First-principles data

1. VTaSe4 (P-6m2, no. 187), (0001) biaxial strain, ε∥ = -0.8%: PBE+D3(BJ) density of electronic states g(E) within roughly 0.4 eV on either side of the Fermi level 0.575 states/eV per atom, spin polarization P close to the Fermi level -14.07 %, largest atomic spin magnetic moment 0.828 μ_B
2. NbMoPt4Si6 (Pm, no. 6), cobalt atom occupying a platinum lattice site (site 3 of 4), on 1 of 8 sublattice sites: PBEsol density of electronic states g(E) within roughly 0.4 eV on either side of the Fermi level 0.288 states/eV per atom
3. TaNbN2 (P-6, no. 174), carbon atom occupying a nitrogen lattice site, 16.7% C doping: PBEsol density of electronic states g(E) within roughly 0.4 eV on either side of the Fermi level 0.131 states/eV per atom
4. Ni7Si4 (P-6m2, no. 187), gallium atom occupying a silicon lattice site (11-fold site), 25% Ga doping: PBEsol (remark: doubtful: the average over energy may be far from the value at the Fermi level itself, and can even change the other way) density of electronic states g(E) within roughly 0.4 eV on either side of the Fermi level 0.499 states/eV per atom